crystal  system  method  result
gas-phase TS for protolytic formation of Ta(CH₃)₃(NH₂)₂ from Ta(CH₃)₃(NH₂)Cl and NH₃ with release of HCl  singlet reaction channel  ωB97X-D3(BJ)  absolute value of the imaginary frequency 532 cm⁻¹; Σq_Hirshfeld (atoms of reactant 1) -0.07 e
activated complex through which HfF₄ and SiH₂I₂ exchange ligands in the gas phase to form HfF₃I and SiH₂FI  singlet reaction channel  ωB97X-D3(BJ)  absolute value of the imaginary frequency 135 cm⁻¹; Σq_Hirshfeld (atoms of reactant 1) -0.09 e
transition state of the gas-phase silylation Rh(Me-amd)(CO)2 + Si2H6 → Rh(SiH3)(CO)2 + SiH3N(C(CH3)(NCH3))(CH3)  singlet path, step 1 of 2; Me-amd: N,N'-dimethylacetamidinate  ωB97X-D3(BJ)  absolute value of the imaginary frequency 199 cm⁻¹; r(Rh–Si) for the extra bond linking the two reactants 2.76 Å; Rh–Si Mayer BO (additional inter-reactant bond) 0.28; Σq_Hirshfeld (atoms of reactant 1) 0.17 e
activated complex through which MoO₂Cl₂ and In(CH₃)₃ exchange ligands in the gas phase to form MoO₂(CH₃)Cl and In(CH₃)₂Cl  singlet reaction channel  ωB97X-D3(BJ)  absolute value of the imaginary frequency 120 cm⁻¹; r(O–In) for the extra bond linking the two reactants 2.39 Å; O–In Mayer BO (additional inter-reactant bond) 0.13; Σq_Hirshfeld (atoms of reactant 1) 0.03 e
the transition state of the gas-phase oxidative addition CoH(PF3)3 + SiH2Cl2 → CoH(SiH2Cl)Cl(PF3)3  singlet path  ωB97X-D3(BJ)  absolute value of the imaginary frequency 101 cm⁻¹; Σq_Hirshfeld (atoms of reactant 1) 0.09 e
the transition state of the gas-phase oxidative addition RhCl(CO)2 + H2S → RhH(SH)Cl(CO)2  singlet path  ωB97X-D3(BJ)  absolute value of the imaginary frequency 679 cm⁻¹; Σq_Hirshfeld (atoms of reactant 1) 0.09 e
TS of the silylation NbI₅(g) + SiHCl₃(g) → Nb(SiCl₃)I₄(g) + HI(g)  singlet reaction channel  ωB97X-D3(BJ)  absolute value of the imaginary frequency 64 cm⁻¹; r(Nb–Cl) for the extra bond linking the two reactants 3.28 Å; Nb–Cl Mayer BO (additional inter-reactant bond) 0.15; Σq_Hirshfeld (atoms of reactant 1) 0.11 e
the transition state of the gas-phase protolysis TaBr5 + HN(CH3)2 → Ta(N(CH3)2)Br4 + HBr  singlet path  ωB97X-D3(BJ)  absolute value of the imaginary frequency 45 cm⁻¹; Σq_Hirshfeld (atoms of reactant 1) -0.15 e
activated complex through which AlF₃ and SiH(CH₃)₃ exchange ligands in the gas phase to form AlHF₂ and SiF(CH₃)₃  singlet reaction channel  ωB97X-D3(BJ)  absolute value of the imaginary frequency 222 cm⁻¹; r(Al–Si) for the extra bond linking the two reactants 2.79 Å; Al–Si Mayer BO (additional inter-reactant bond) 0.18; Σq_Hirshfeld (atoms of reactant 1) -0.18 e
activated complex through which WO₂Cl₂ and SiF₄ exchange ligands in the gas phase to form WO₂ClF and SiClF₃  singlet reaction channel  ωB97X-D3(BJ)  absolute value of the imaginary frequency 61 cm⁻¹; Σq_Hirshfeld (atoms of reactant 1) 0.14 e
TS of the gas-phase ligand exchange Pt(CH₃)₂(CO)₂ + SiH₃N(CH₃)₂ → Pt(N(CH₃)₂)(CH₃)(CO)₂ + SiH₃CH₃  singlet reaction channel  ωB97X-D3(BJ)  absolute value of the imaginary frequency 305 cm⁻¹; Σq_Hirshfeld (atoms of reactant 1) 0.12 e
the transition state of the gas-phase protolysis Ru(CH3)Cp(CO)2 + HCOOH → Ru(HCOO)(CH3)(CO)2 + CpH  singlet path  ωB97X-V  absolute value of the imaginary frequency 465 cm⁻¹; Σq_Hirshfeld (atoms of reactant 1) -0.08 e
activated complex in the gas-phase addition reaction between CrO₂Cl₂ and SiH₂Cl₂ that gives CrO(SiH₂ClO)Cl₃  singlet reaction channel  ωB97X-D3(BJ)  absolute value of the imaginary frequency 110 cm⁻¹; Σq_Hirshfeld (atoms of reactant 1) 0.20 e
gas-phase TS for protolytic formation of CrO₂(NH₂NH)Cl from CrO₂Cl₂ and N₂H₄ with release of HCl  singlet reaction channel  ωB97X-D3(BJ)  absolute value of the imaginary frequency 108 cm⁻¹; r(Cl–H) for the extra bond linking the two reactants 2.14 Å; Cl–H Mayer BO (additional inter-reactant bond) 0.16; Σq_Hirshfeld (atoms of reactant 1) -0.44 e
transition state for the insertion reaction BBr₃ + SiF₂ → BBr₂SiBrF₂ in the gas phase  singlet reaction channel  ωB97X-D3(BJ)  absolute value of the imaginary frequency 192 cm⁻¹; Σq_Hirshfeld (atoms of reactant 1) 0.02 e
gas-phase TS for protolytic formation of Ta(PH₂)Br₄ from TaBr₅ and PH₃ with release of HBr  singlet reaction channel  ωB97X-D3(BJ)  absolute value of the imaginary frequency 368 cm⁻¹; Σq_Hirshfeld (atoms of reactant 1) 0.00 e
first transition state in the aqueous cleavage of the Hf-O bond of Hf(OH)3-OTi(OH)3 (a cluster model of doped or mixed HfO2) by H3PO4  3 further explicit waters, etchant at 1 mol/L, a path on which the metal first binds the new group; at this point: Hf-O forms  B3LYP-D4/C-PCM  absolute value of the imaginary frequency 81 cm⁻¹; d(Hf–O) of the forming bond 2.878 Å
transition state of the gas-phase silylation MoCp2Cl2 + SiH4 → Mo(SiH3)CpCl2 + CpH  reaction in the triplet state  ωB97X-D3(BJ)  absolute value of the imaginary frequency 787 cm⁻¹; r(Mo–H) for the extra bond linking the two reactants 1.75 Å; Mo–H Mayer BO (additional inter-reactant bond) 0.35; r(Cl–Si) for the extra bond linking the two reactants 2.84 Å; Cl–Si Mayer BO (additional inter-reactant bond) 0.14; Σq_Hirshfeld (atoms of reactant 1) 0.05 e
transition state of the gas-phase abstraction Cu(hfac)(vtms) + H → Cu(Si(CH2)(CH3)2(CHCH2))(hfac) + H2  doublet path; hfac: hexafluoroacetylacetonate, vtms: vinyltrimethylsilane, SiC5H12  ωB97X-D3(BJ)  absolute value of the imaginary frequency 1443 cm⁻¹; Σq_Hirshfeld (atoms of reactant 1) 0.02 e; net spin population on the first reactant fragment 0.59
transition state of the gas-phase ligand exchange Ir(hfac)(CO)2 + BH3 → IrH(CO)2 + BH2OC(CF3)(CHC(CF3)(O))  singlet path, step 1 of 2; hfac: hexafluoroacetylacetonate  ωB97X-D3(BJ)  absolute value of the imaginary frequency 103 cm⁻¹; Σq_Hirshfeld (atoms of reactant 1) 0.27 e
transition state of the gas-phase abstraction Al(CH3CH(CH3)O)(CH3)2 + CF3 → Al(CH3C(CH3)O)(CH3)2 + CHF3  via the spin-doublet route  ωB97X-D3(BJ)  absolute value of the imaginary frequency 494 cm⁻¹; r(Al–F) for the extra bond linking the two reactants 2.35 Å; Al–F Mayer BO (additional inter-reactant bond) 0.14; Σq_Hirshfeld (atoms of reactant 1) -0.05 e; net spin population on the first reactant fragment 0.36
gas-phase TS for protolytic formation of SiH₂(NH₂)₂ from SiH₂ClNH₂ and NH₃ with release of HCl  singlet reaction channel  ωB97X-D3(BJ)  absolute value of the imaginary frequency 81 cm⁻¹; Σq_Hirshfeld (atoms of reactant 1) -0.31 e
gas-phase transition structure for abstraction by O from AlH(CH₃)₂, forming AlH(CH₂)(CH₃) and OH  reaction in the triplet state  ωB97X-D3(BJ)  absolute value of the imaginary frequency 1565 cm⁻¹; r(Al–O) for the extra bond linking the two reactants 1.77 Å; Al–O Mayer BO (additional inter-reactant bond) 0.97; r(C–O) for the extra bond linking the two reactants 2.38 Å; C–O Mayer BO (additional inter-reactant bond) 0.13; Σq_Hirshfeld (atoms of reactant 1) 0.34 e
transition state for the insertion reaction VCl₄ + SiF₂ → V(SiClF₂)Cl₃ in the gas phase  via the spin-doublet route  ωB97X-D3(BJ)  absolute value of the imaginary frequency 47 cm⁻¹; Σq_Hirshfeld (atoms of reactant 1) 0.09 e; net spin population on the first reactant fragment 1.00
activated complex through which BBr₃ and SiCl₄ exchange ligands in the gas phase to form BBr₂Cl and SiBrCl₃  singlet reaction channel  ωB97X-D3(BJ)  absolute value of the imaginary frequency 79 cm⁻¹; Σq_Hirshfeld (atoms of reactant 1) -0.09 e
gas-phase TS for protolytic formation of TaBr₂I₃ from TaBr₃I₂ and HI with release of HBr  singlet reaction channel  ωB97X-D3(BJ)  absolute value of the imaginary frequency 526 cm⁻¹; Σq_Hirshfeld (atoms of reactant 1) -0.04 e
transition state of the gas-phase protolysis Pt(CH3)3Cp + CH3C(O)OH → Pt(CH3C(O)O)(CH3)2Cp + CH4  singlet reaction channel  ωB97X-D3(BJ)  absolute value of the imaginary frequency 1352 cm⁻¹; Σq_Hirshfeld (atoms of reactant 1) 0.13 e
the first transition state in the aqueous cleavage of the Al-N bond of Al(OH)2(H2O)-NHAl(OH)2(H2O) (a cluster model of AlN) by H2PO4⁻  3 further explicit waters, etchant at 1 mol/L, a path on which the metal first binds the new group; at this point: Al-O forms  B3LYP-D4/C-PCM  absolute value of the imaginary frequency 100 cm⁻¹; d(Al–O) of the forming bond 2.451 Å; angle of the bond being formed to the leaving-group bond 81 degrees
transition state of the gas-phase oxidative addition Mo(EtCp)2 + CH3CH2I → Mo(C2H5)(EtCp)2I  singlet reaction channel  ωB97X-D3(BJ)  absolute value of the imaginary frequency 370 cm⁻¹; r(Mo–H) for the extra bond linking the two reactants 1.77 Å; Mo–H Mayer BO (additional inter-reactant bond) 0.34; Σq_Hirshfeld (atoms of reactant 1) 0.20 e
activated complex through which Al(CH₃)₂Cl and TiCl₄ exchange ligands in the gas phase to form Al(CH₃)Cl₂ and Ti(CH₃)Cl₃  singlet reaction channel  ωB97X-D3(BJ)  absolute value of the imaginary frequency 44 cm⁻¹; Σq_Hirshfeld (atoms of reactant 1) 0.12 e
gas-phase TS for protolytic formation of SiCl₂I₂ from SiHClI₂ and HCl with release of H₂  singlet reaction channel  ωB97X-D3(BJ)  absolute value of the imaginary frequency 952 cm⁻¹; r(Si–H) for the extra bond linking the two reactants 1.81 Å; Si–H Mayer BO (additional inter-reactant bond) 0.20; Σq_Hirshfeld (atoms of reactant 1) 0.11 e
gas-phase TS for protolytic formation of Mo(OH)₂F₄ from Mo(OH)F₅ and H₂O with release of HF  singlet reaction channel  ωB97X-D3(BJ)  absolute value of the imaginary frequency 461 cm⁻¹; Σq_Hirshfeld (atoms of reactant 1) -0.05 e